Calculated properties

Within SevenNet-l3i5+D3(BJ) (machine-learned potential), Ge2SnSi3N8 (Pm) is found to have a K_0 of 136 GPa.